Within r²SCAN on r²SCAN+rVV10 geometries, a surface Hf atom (bonded to 6 O, and to N of the adsorbate; 1.8 Å below the adsorbate-free surface's top heavy atom; one of 2 alike) beside the adsorbed product of the step O-H* + Sb(NMe2)3 → O-Sb(NMe2)2* + HNMe2 on hydroxylated (-111) face of monoclinic-phase HfO2 bearing 2.3 terminal and 2.3 bridging OH groups per square nanometer (adsorbate coverage of 0.76 per nm²) (remark: the product may have lower forms; less sure, as electrons probably drifted into a level that the hole pulls down) is found to have a Bader charge on Hf in the core-hole state, including the charge of the hole of 2.78 e.